First-principles data

Sr2Bi2Ti2OF2 [I4/mmm] by r2SCAN => Ti–O nearest-neighbor distance 2.07 Å, Sr–F nearest-neighbor distance 2.49 Å, Bi–Ti nearest-neighbor distance 2.95 Å
Hf2Ru3Sb2 [R3m], (10-11) surface, ending in Hf over Ru, Sb, Ru, Hf and Ru, from the bulk band edges by HSE06 => electron affinity χ 2.16 eV
cubic Na2S, S-site O by r2SCAN with HSE06 band edges => unpaired electron number in the q = +1 state 1, unpaired electron number in the q = 0 state 0.00
CuP2O6 [C2/c], neutral O vacancy, site 8f at 0.22 0.41 0.83, O-rich by r2SCAN => unrelaxed defect formation energy 4.53 eV, change in total magnetization 0.0 Bohr magnetons
Bi14O36Se5 [C2, #5], native Bi interstitial by r2SCAN with HSE06 band edges => trap level E_t − E_v (3+/+) 2.22 eV, trap depth E_c − E_t (3+/+) 1.64 eV
ordered ZnSn0.5Si0.5P2 (001) surface [I-4, #82], terminated by a half layer of P over ZnSn, from the bulk band edges by HSE06 => ionization potential (IP) 5.75 eV
Hf0.35Zr0.65Se3 [P2_1/m, #11], randomly substituted solid solution by r2SCAN+rVV10 => average Hf–Se nearest-neighbor distance 2.76 Å, average Zr–Se nearest-neighbor distance 2.78 Å
LaRhSi2 [Cmcm], neutral Rh vacancy, Rh-rich by r2SCAN (remark: ends as Si on Rh's site beside a vacancy of Si) => formation enthalpy 2.13 eV
PbSb2O6-type CaO6Sb2 [P-31m, #162], Ca-site Li by r2SCAN with HSE06 band edges => free-to-bound emission linewidth at 300 K (electron capture in charge state 0) 0.70 eV
CeCu2Zn3 (10-10) surface [P6/mmm, #191], terminated by Cu over 2 Zn and, on the other side, terminated by CeZn over Cu by r2SCAN => γ_avg 1.23 J/m², tensile surface stress averaged over both faces and all in-plane directions 0.9 N/m
Bi2Ge3O9 [P6_3/m, #176], Bi-site Sn by r2SCAN with HSE06 band edges => free-to-bound emission linewidth at 300 K (electron capture in charge state 0) 0.61 eV
Al2MgS4 [Pnma, #62], Mg-site Li by r2SCAN with HSE06 band edges => no-phonon line energy for electron trapping by the defect in charge state 0 3.17 eV, lattice reorganization energy λ (e⁻ capture, initial q = 0) 0.72 eV, mean phonon energy of the q → q − 1 electron-capture transition with q = 0 39 meV, S (Huang–Rhys, lower bound) for e⁻ capture at q = 0 18.7, classical ΔE_b for nonradiative electron capture at charge 0 2.06 eV, photoluminescence peak energy for radiative recombination of a conduction-band electron with the defect in charge state 0 2.44 eV
beta-O3TeTl2, Tl-on-Te antisite by r2SCAN+rVV10 with HSE06 band edges (remark: further charges may be stable) => trap level E_t − E_v (-/3-) 1.67 eV, trap depth E_c − E_t (-/3-) 1.42 eV
corundum (Al2O3), Al-site vacancy complexed with Al-site Si by r2SCAN (remark: Si_Al–v_Al(-4) may not be converged; Si_Al–v_Al can rearrange into a lower defect) => metastable trap level E_t − E_v (3-/4-) 6.84 eV
monoclinic HfO2 [P2_1/c, #14], interstitial F complexed with O-site S by HSE06 (remark: S_O–F_i(+5) can rearrange into a lower defect; the host may rearrange around S_O–F_i(+5); S_O–F_i(+5) may not be converged; S_O–F_i(+3) can rearrange into a lower defect; S_O–F_i can rearrange into a lower defect; the host may rearrange around S_O–F_i(+3)) => trap level E_t − E_v (5+/3+) 1.31 eV, trap depth E_c − E_t (5+/3+) 4.38 eV
Ag3SSe3V (10-11) surface [R3m, #160], terminated by a half layer of Ag over 2 Se, from the bulk band edges by HSE06 => electron affinity χ 3.17 eV